| formula | space group | case | method | result |
|---|---|---|---|---|
| InGa3AlN5 | R3m | +0.8% biaxial strain in the (0001) plane | PET-OMat-S (machine-learned potential) | strain energy 1.741 meV per atom; direction-averaged in-plane stress σip (positive for tension) 2.789 GPa |
| ScTaO4 | I-4m2 | -1.5% uniaxial strain along [001] | r²SCAN | strain energy 1.423 meV per atom; uniaxial stress (+ tensile, − compressive) -2.079 GPa |
| Cd₂SnGeP₄ | #82 | biaxially strained by +2.4% in the (100) plane | MACE-MPA-0+D3(BJ) (machine-learned potential) | strain energy 5.583 meV per atom; direction-averaged in-plane stress σip (positive for tension) 1.559 GPa |
| GeBiTe2Se | C2 | +1% biaxial strain in the (001) plane | BEEF-vdW | strain energy 1.315 meV per atom; direction-averaged in-plane stress σip (positive for tension) 0.592 GPa |